When YCuTe2O8 [P-1] is calculated with DFT (r2SCAN) (remark: doubtful: this method may have relaxed the cell to another structure than the given one; without LO-TO splitting), the maximum zone-center phonon frequency (no LO-TO splitting) is 775 cm^-1. We ran DFT (r2SCAN) on CdBe4Te5 [I-4m2, No. 119] (-1.6% [001] uniaxial strain) (remark: without LO-TO splitting) and found that its maximum zone-center phonon frequency (no LO-TO splitting) is 512 cm^-1. When RbCsH2I4 [I422, No. 97] is calculated with DFT (PBEsol) (remark: without LO-TO splitting), the maximum zone-center phonon frequency (no LO-TO splitting) is 902 cm^-1. When Ag4PdCa [F-43m, No. 216] (biaxially strained by +1% in the (111) plane) is calculated with DFT (r2SCAN) (remark: without LO-TO splitting), the maximum zone-center phonon frequency (no LO-TO splitting) is 251 cm^-1.